Task: estimate the r2SCAN+rVV10 result for β-Si3N4(0001) terminated with 6.0 NH2 and 6.0 NH per nm², at an adsorbed HCl coverage of 1.3 per nm² (1.50 nm² surface cell) (remark: from a provisional projection).
Answer: ICOHP(H-N), mean for added H bonded to 1 N -8.48 eV and avg. H-N bond order from ICOBI, added H on 1 N 0.79

Q: What does r2SCAN+rVV10 give for AlN(10-10), with one F on each top Al and one H on each top N, after adsorbing 6.5 HF per nm² (0.93 nm² surface cell) (remark: a rebuilt layer, which a real surface needn't reach; from a provisional projection)?
A: The ICOHP(H-N), mean for added H bonded to 1 N is -9.18 eV and the avg. H-N bond order from ICOBI, added H on 1 N is 0.83.

Q: What does r2SCAN+rVV10 give for initially bare (10-10)-oriented GaN after a surface uptake of 1.0 × 10¹⁴ HCl/cm² (0.99 nm² surface cell) (remark: from a provisional projection)?
A: The ICOHP(H-N), mean for added H bonded to 1 N is -8.63 eV and the avg. H-N bond order from ICOBI, added H on 1 N is 0.86.